DFT results

Formula & Space group & Method & net spin moment [Bohr magnetons per atom] \\
\hline
BeCO3 & No. 4 & r²SCAN+rVV10 & 0.0 \\